| formula | space group | method | enthalpy of formation [eV atom⁻¹] |
|---|---|---|---|
| monoclinic Pb₂Tl₂Ca | #12 | r²SCAN+rVV10 | -0.26 |